Simulation summary

1. MoN₂ [#187], at p = 8 GPa: r2SCAN meta-GGA unit-cell parameter a 2.883 Å, length of lattice vector c 3.865 Å, mass density 7.401 g/cm3, average distance from each atom to its closest neighbor 1.615 Å, shortest Mo–neighbor distance in the first coordination shell 2.075 Å, maximum distance from Mo to its first-shell neighbors 2.075 Å
2. ordered AlAs₀.₂Sb₀.₈ [#160]: HSE06 hybrid DFT unit-cell parameter a 4.295 Å, length of lattice vector c 52.64 Å, mass density 4.128 g/cm3, average distance from each atom to its closest neighbor 2.605 Å, shortest As–neighbor distance in the first coordination shell 2.471 Å, maximum distance from As to its first-shell neighbors 2.579 Å
3. Y4Ga2N [I4/mmm]: GGA-PBEsol unit-cell parameter a 4.613 Å, length of lattice vector c 14.84 Å, mass density 5.354 g/cm3, average distance from each atom to its closest neighbor 2.546 Å
4. ZnK₄Sb₂ [#166]: r2SCAN meta-GGA unit-cell parameter a 6.002 Å, length of lattice vector c 28.82 Å, mass density 2.578 g/cm3, average distance from each atom to its closest neighbor 3.108 Å, average nearest-neighbor distance for antimony atoms 2.472 Å
5. Al₂CuSe₃I [#8]: r2SCAN meta-GGA unit-cell parameter a 13.19 Å, lattice parameter b 3.898 Å, length of lattice vector c 7.007 Å, mass density 4.496 g/cm3, average distance from each atom to its closest neighbor 2.420 Å, ∠(a, c) of the conventional cell 99.28 deg
6. SnGe8Pb3 [Pmm2], at 1 GPa: GGA-PBEsol unit-cell parameter a 4.176 Å, lattice parameter b 4.271 Å, length of lattice vector c 18.49 Å, mass density 6.652 g/cm3, average distance from each atom to its closest neighbor 2.562 Å, shortest Ge–neighbor distance in the first coordination shell 2.491 Å
7. Al₂GaInP₄ [#111]: r2SCAN meta-GGA unit-cell parameter a 5.579 Å, length of lattice vector c 5.555 Å, mass density 3.480 g/cm3, average distance from each atom to its closest neighbor 2.396 Å, shortest In–neighbor distance in the first coordination shell 2.516 Å, maximum distance from In to its first-shell neighbors 2.516 Å
8. CuAuCs₄As₂ [#12], uniaxial [100] strain of -0.75%: r2SCAN meta-GGA unit-cell parameter a 7.736 Å, lattice parameter b 11.21 Å, length of lattice vector c 6.607 Å, mass density 5.459 g/cm3, average distance from each atom to its closest neighbor 3.002 Å, shortest As–neighbor distance in the first coordination shell 2.323 Å